First-principles data

* non-crystalline SiO₂ carrying 4.1 OH per nm² of surface, C atom (in a molecule with no bond to the surface; bonded to 3 H and C; C-C 1.53 Å; one of 2 alike) of intact adsorbed Zr(NEtMe)4, surface concentration Γ = 0.69 nm⁻²: HSE06 ΔSCF on r2SCAN+rVV10 geometries (remark: its lab check passed, but had no case like this; one small patch, and a learned potential made the glass; the surface is metastable, as it has a lower form; at best metastable, as a reacted form is lower) C 1s XPS peak position on a binding-energy scale zeroed at the adsorbate-free surface's vacuum level and calibrated with one measured line 290.66 eV
* clean (100) facet of the cubic polymorph of TaN (distorted structure), C atom (in C3H9Si; bonded to 3 H and Si; one of 3 alike) of reacted SiHMe3 (split into C3H9Si (on N) and H (on Ta)), surface concentration Γ = 0.65 nm⁻²: PBEsol ΔSCF on r2SCAN+rVV10 geometries (remark: its lab check passed, but had no case like this; the thin slab distorts; the surface is metastable, as it has a lower form; the slab is probably too thin, so it may be 0.4 eV off; other products may be lower) BE(C 1s) relative to the Fermi edge with single-line experimental calibration 284.90 eV
* bare RuAl(110) surface, C atom (bonded to 3 H and C) of intact adsorbed BuSH, surface concentration Γ = 1.00 nm⁻²: PBEsol ΔSCF on r2SCAN+rVV10 geometries (remark: its lab check passed, but had no case like this; at best metastable, as a reacted form is lower) BE(C 1s) relative to the Fermi edge with single-line experimental calibration 284.47 eV
* pristine ruthenium (0001) substrate, C atom (bonded to N and 2 C, and to Ru of the surface; C-N 1.38 Å, C-C 1.42 to 1.46 Å, C-surface Ru 2.19 Å) of intact adsorbed benzotriazole, surface concentration Γ = 0.99 nm⁻²: r2SCAN ΔSCF on r2SCAN+rVV10 geometries (remark: its lab check passed, but had no case like this) BE(C 1s) relative to the Fermi edge with single-line experimental calibration 285.36 eV